Computed values

We ran HSE06 on r2SCAN geometries on an O atom (neighbours Ga at 1.85 Å (which has 4 O), In at 2.15 Å (6 O), In at 2.37 Å (4 O), In at 2.44 Å (4 O); 3.06 Å from the defect) at an O vacancy (charge 0; the missing O was bonded to 2 In and 1 Zn; nearest metals In at 1.7 Å, In at 2.0 Å, Zn at 2.6 Å, Ga at 3.4 Å and Ga at 3.7 Å) in amorphous-phase InGaZnO4 (remark: such values missed their lab check; a learned potential made the glass) and found that its oxygen-17 quadrupolar coupling C_Q is 3.88 MHz and its EFG asymmetry parameter η is 0.71.